First-principles data

We ran r²SCAN+D3(BJ) on In2Ga4Te5Se [Cm] (-3% biaxial strain in the (010) plane) and found that its energy relative to the unstrained cell is 9.923 meV/atom and its mean in-plane stress, positive in tension is -1.728 GPa.

We ran PET-OMat-S+D3(BJ) (machine-learned potential) on ZnN2O6 [Pa-3, cubic] (-0.8% uniaxial strain parallel to [110]) and found that its energy relative to the unstrained cell is 0.073 meV/atom and its uniaxial stress, positive in tension is -0.252 GPa.

When chalcopyrite AgGaSe2 [I-42d] (+0.75% shear strain between [110] and [001]) is calculated with DFT-PBEsol, the energy relative to the unstrained cell is 0.100 meV/atom and the shear stress is 0.180 GPa.

We ran PET-OMat-S (machine-learned potential) on Ni5Ag3 [Fmmm] (-2.4% uniaxial strain along [100]) and found that its energy relative to the unstrained cell is 3.996 meV/atom and its uniaxial stress, positive in tension is -4.237 GPa.

We ran DFT-PBEsol on CdHg3Zn4Se8 [P3m1, trigonal] ((10-10) biaxial strain, ε = -0.8%) and found that its energy relative to the unstrained cell is 0.834 meV/atom and its mean in-plane stress, positive in tension is -0.661 GPa.

When BaSrHfS4 [Cmmm, orthorhombic] ((001) biaxial strain, ε = +1%) is calculated with DFT (r2SCAN), the energy relative to the unstrained cell is 1.802 meV/atom and the mean in-plane stress, positive in tension is 1.064 GPa.

When Sn3Pb3S2Te4 [Pm, monoclinic] (+0.5% uniaxial strain parallel to [100]) is calculated with N12, the energy relative to the unstrained cell is 0.070 meV/atom and the uniaxial stress, positive in tension is 0.166 GPa.

We ran PET-MAD-S 1.6 (machine-learned potential) on cubic titanium disulfide (shear strain of +2.25% between the [001] and [110] directions) and found that its energy relative to the unstrained cell is 1.280 meV/atom and its shear stress is 0.920 GPa.

We ran PET-OMat-S (machine-learned potential) on Rh4CuAl5 [P4/mmm] (+2.4% biaxial strain in the (001) plane, other dimensions held) and found that its energy relative to the unstrained cell is 17.15 meV/atom and its mean in-plane stress, positive in tension is 7.998 GPa.

We ran MACE-MPA-0+D3(BJ) (machine-learned potential) on zirconium pentatelluride [Cmcm, orthorhombic] ((001) biaxial strain, ε = -3%) and found that its energy relative to the unstrained cell is 11.16 meV/atom and its mean in-plane stress, positive in tension is -1.884 GPa.

We ran PET-OMAD-S+D3(BJ) (machine-learned potential) on BTe3O3F15 [P63/m, hexagonal] ((0001) biaxial strain, ε = -3%) and found that its energy relative to the unstrained cell is 3.536 meV/atom and its mean in-plane stress, positive in tension is -1.440 GPa.

When sodium niobate [P4mm, tetragonal] (shear strain of +3.6% between the [001] and [110] directions) is calculated with DFT-PBEsol, the energy relative to the unstrained cell is 2.117 meV/atom and the shear stress is 1.915 GPa.

When ordered CaAl1.5Ga2.5 [Amm2, orthorhombic] ((010) biaxial strain, ε = +2%) is calculated with DFT (r2SCAN) (remark: doubtful), the energy relative to the unstrained cell is 5.885 meV/atom.

When lanthanum arsenate [I41/amd, tetragonal] ((001) biaxial strain, ε = -1%) is calculated with MACE-MPA-0+D3(BJ) (machine-learned potential), the energy relative to the unstrained cell is 1.789 meV/atom and the mean in-plane stress, positive in tension is -1.931 GPa.

When NbAu [P4/mmm, tetragonal] ((001) biaxial strain, ε = -1%) is calculated with HISS (remark: doubtful), the energy relative to the unstrained cell is 3.660 meV/atom.

When calcium selenite [P21/c, monoclinic] ((010) plane strained biaxially by +1.5%, remaining dimensions unchanged) is calculated with DFT (r2SCAN), the energy relative to the unstrained cell is 2.118 meV/atom and the mean in-plane stress, positive in tension is 1.933 GPa.

We ran DFT (r2SCAN) on Cs6TeSO8F2 [F-43m, cubic] ((111) plane strained biaxially by +3%, remaining dimensions unchanged) and found that its energy relative to the unstrained cell is 6.099 meV/atom and its mean in-plane stress, positive in tension is 1.441 GPa.

When ilmenite-type magnesium metagermanate (-1.5% uniaxial deformation along [1-100], cell otherwise fixed) is calculated with rigid-ion Morse (force field), the energy relative to the unstrained cell is 2.719 meV/atom and the uniaxial stress, positive in tension is -5.968 GPa.

When YAu2GaAl [P4/nmm, tetragonal] ((001) biaxial strain, ε = -1.6%) is calculated with DFT (r2SCAN) (remark: doubtful), the energy relative to the unstrained cell is 3.818 meV/atom.

When Zr3NiO [Cmcm, orthorhombic] ((010) biaxial strain, ε = +2.25%) is calculated with MACE-MPA-0 (machine-learned potential), the energy relative to the unstrained cell is 9.726 meV/atom and the mean in-plane stress, positive in tension is 3.964 GPa.

When tetragonal WO3 [P4/ncc] (+3.6% uniaxial strain along [100]) is calculated with r²SCAN-L, the energy relative to the unstrained cell is 7.257 meV/atom and the uniaxial stress, positive in tension is 5.118 GPa.

When C4Cl4S3 [P-1] (+0.75% biaxial strain in the (001) plane) is calculated with r²SCAN+D3(BJ), the energy relative to the unstrained cell is 0.155 meV/atom and the mean in-plane stress, positive in tension is 0.167 GPa.

We ran DFT (r2SCAN) on Al2B3P4As [R3m, rhombohedral] ((0001) biaxial strain, ε = -1%) and found that its energy relative to the unstrained cell is 2.666 meV/atom and its mean in-plane stress, positive in tension is -2.730 GPa.

We ran DFT (r2SCAN) on ordered InTe0.5S0.5 [Ima2, orthorhombic] ((001) plane strained biaxially by +2.4%, remaining dimensions unchanged) and found that its energy relative to the unstrained cell is 5.708 meV/atom and its mean in-plane stress, positive in tension is 1.248 GPa.

We ran PET-OMAD-S (machine-learned potential) on LaLuO3 [P3m1] (-0.75% uniaxial strain along [11-20]) (remark: doubtful: it relaxed to a cell whose proportions differ from the given one's by over 8%) and found that its energy relative to the unstrained cell is 0.532 meV/atom and its uniaxial stress, positive in tension is -1.360 GPa.

When Y3Ni2Ag3 [P-62m, hexagonal] ((0001) biaxial strain, ε = +1%) is calculated with DFT-PBEsol, the energy relative to the unstrained cell is 1.740 meV/atom and the mean in-plane stress, positive in tension is 1.270 GPa.

When kyanite (Al2SiO5) (-0.8% uniaxial strain parallel to [100]) is calculated with rigid-ion Morse (force field), the energy relative to the unstrained cell is 0.569 meV/atom and the uniaxial stress, positive in tension is -2.530 GPa.

We ran PET-OMat-S (machine-learned potential) on Sc2HfNiCu2Al3 [Amm2, orthorhombic] ((001) plane strained biaxially by +3.6%, remaining dimensions unchanged) and found that its energy relative to the unstrained cell is 28.71 meV/atom and its mean in-plane stress, positive in tension is 7.182 GPa.

When YAuSnS3 [Cmcm, orthorhombic] ((001) biaxial strain, ε = +0.75%) is calculated with PET-MAD-S 1.6+D3(BJ) (machine-learned potential), the energy relative to the unstrained cell is 0.784 meV/atom and the mean in-plane stress, positive in tension is 0.681 GPa.

We ran DFT-PBEsol on C40 CrSi2 [P6222] (+2% uniaxial strain along [11-20]) and found that its energy relative to the unstrained cell is 5.430 meV/atom and its uniaxial stress, positive in tension is 7.440 GPa.

When ordered HgSe0.125Te0.875 [Pmm2, orthorhombic] ((001) biaxial strain, ε = -1.2%) is calculated with PET-OMAD-S (machine-learned potential), the energy relative to the unstrained cell is 0.850 meV/atom and the mean in-plane stress, positive in tension is -0.348 GPa.

When CaAgSb [Pnma, orthorhombic] ((001) biaxial strain, ε = +1.5%) is calculated with optB88-vdW, the energy relative to the unstrained cell is 2.828 meV/atom and the mean in-plane stress, positive in tension is 1.189 GPa.